DFT (r2SCAN) gives Cu2NiCoRu2Ti6 (I4mm) (remark: doubtful: the cell and its end members may not have kept one structure) an E_mix (ref. Ti3RuCoCu and Ti3RuNiCu, both P4mm) of -0.894 meV/atom.